{"formula": "Al₄In₂N₃As₃", "sg": "#156", "case": "+4.5% shear deformation between [0001] and [11̄00]", "xc": "r2SCAN meta-GGA", "average DOS within approximately ±0.4 eV of the Fermi level [states/eV per atom]": 0.070, "total energy per atom referenced to zero strain [meV per atom]": 4.064, "shear stress τ [GPa]": 1.633}
{"formula": "Nb4Ru3PtSi8", "sg": "I-42m", "xc": "DFT (PBEsol)", "average DOS within approximately ±0.4 eV of the Fermi level [states/eV per atom]": 0.587}
{"formula": "intermetallic Pt₂NiAl₃", "sg": "#69", "xc": "DFT (PBEsol)", "average DOS within approximately ±0.4 eV of the Fermi level [states/eV per atom]": 0.596, "total energy with respect to the P4̄m2-ordered phase [meV per atom]": 29.32}
{"formula": "Sc5TiRu8In2", "sg": "P2/m", "xc": "optB86b-vdW", "average DOS within approximately ±0.4 eV of the Fermi level [states/eV per atom]": 0.838}
{"formula": "CuCaSrO₂F₂", "sg": "#63", "case": "using the SrPbCuO₂F₂ cell parameters", "xc": "r2SCAN meta-GGA", "average DOS within approximately ±0.4 eV of the Fermi level [states/eV per atom]": 0.108, "Hill-averaged shear modulus GH [GPa]": 41.48, "aggregate Young's modulus Y (VRH) [GPa]": 103.8, "VRH Poisson's ratio": 0.251, "aggregate compressional wave velocity VP [km/s]": 5.449, "polycrystalline transverse sound velocity [km/s]": 3.140}
{"formula": "intermetallic Pd₄Cu₃Ga", "sg": "#65", "case": "ordered, space group Cmmm, 42% unlike pairs", "xc": "DFT-LDA", "average DOS within approximately ±0.4 eV of the Fermi level [states/eV per atom]": 0.263}
{"formula": "CrRb₂Cl₂Br₂", "sg": "#139", "case": "FM spin arrangement", "xc": "AM05", "average DOS within approximately ±0.4 eV of the Fermi level [states/eV per atom]": 0.147, "spin polarization near the Fermi level [%]": 100, "highest spin magnetic moment among all atomic sites [μB]": 3.440}
{"formula": "Gd₃ZrO (gadolinium zirconium oxide)", "sg": "#115", "xc": "HSEsol", "average DOS within approximately ±0.4 eV of the Fermi level [states/eV per atom]": 0.664, "highest spin magnetic moment among all atomic sites [μB]": 7.129}
{"formula": "YSe₅ (yttrium selenide)", "sg": "#63", "xc": "v2-sregTM", "average DOS within approximately ±0.4 eV of the Fermi level [states/eV per atom]": 0.484}
{"formula": "Zr₃O (zirconium oxide)", "sg": "#163", "case": "using the Ti₃O cell parameters", "xc": "r2SCAN meta-GGA", "average DOS within approximately ±0.4 eV of the Fermi level [states/eV per atom]": 0.413}
{"formula": "intermetallic NbV₂W₉", "sg": "#71", "xc": "HSE12s", "average DOS within approximately ±0.4 eV of the Fermi level [states/eV per atom]": 0.357}
{"formula": "ordered AgAl₀.₇₅Ga₀.₂₅Te₂", "sg": "#8", "case": "-4.5% [001] uniaxial strain", "xc": "r2SCAN meta-GGA", "average DOS within approximately ±0.4 eV of the Fermi level [states/eV per atom]": 0.072, "total energy per atom referenced to zero strain [meV per atom]": 9.478, "uniaxial normal stress (compression negative) [GPa]": -2.152}
{"formula": "Rb₃NiO₂ (rubidium nickel oxide)", "sg": "#136", "case": "spin-restricted", "xc": "MS-B86bl", "average DOS within approximately ±0.4 eV of the Fermi level [states/eV per atom]": 0.941}
{"formula": "Hf3VS8", "sg": "R-3m", "xc": "AM05", "average DOS within approximately ±0.4 eV of the Fermi level [states/eV per atom]": 0.337, "spin polarization near the Fermi level [%]": 71.75, "highest spin magnetic moment among all atomic sites [μB]": 0.964}
{"formula": "intermetallic Ni₃Sn₂In", "sg": "#63", "xc": "r2SCAN meta-GGA", "average DOS within approximately ±0.4 eV of the Fermi level [states/eV per atom]": 0.486}
{"formula": "Fe₃B (iron boride)", "sg": "#62", "case": "ε = +1.5% along [001], all other strain components zero", "xc": "HSE06 hybrid DFT", "average DOS within approximately ±0.4 eV of the Fermi level [states/eV per atom]": 0.324, "spin polarization near the Fermi level [%]": -30.00, "highest spin magnetic moment among all atomic sites [μB]": 3.077}